First-principles data

We ran MACE-MPA-0 (machine-learned potential) on RuSr$_2$O$_2$S$_2$ (space group I4/mmm) and found that its lowest optical phonon frequency at Γ (imaginary shown as negative) is 81.44 cm⁻¹.

We ran SevenNet-0 (machine-learned potential) on Au$_2$BaPAs (space group I4mm) and found that its lowest optical phonon frequency at Γ (imaginary shown as negative) is -27.53 cm⁻¹.

When ZnTa$_2$Si (space group Pmmm) (on the lattice of Ta2ZnGe) is calculated with PBE, the lowest optical phonon frequency at Γ (imaginary shown as negative) is -53.62 cm⁻¹.

We ran PBE+D3(BJ) on gamma-In$_2$S$_3$ (+1% biaxial strain in the (0001) plane) and found that its lowest optical phonon frequency at Γ (imaginary shown as negative) is -97.28 cm⁻¹.

When orthorhombic perovskite PbBaO$_3$ is calculated with PBEsol, the lowest optical phonon frequency at Γ (imaginary shown as negative) is 61.67 cm⁻¹.

We ran rigid-ion Morse (force field) on TiSiO$_4$ (space group Cmmm) and found that its lowest optical phonon frequency at Γ (imaginary shown as negative) is 38.40 cm⁻¹.

We ran r2SCAN on NbZrCN (space group P4/mmm) and found that its lowest optical phonon frequency at Γ (imaginary shown as negative) is 197.1 cm⁻¹.

We ran PBE on Ca3SbN (space group Pm-3m) (+2% uniaxial strain along [110], other dimensions held) and found that its lowest optical phonon frequency at Γ (imaginary shown as negative) is 94.24 cm⁻¹.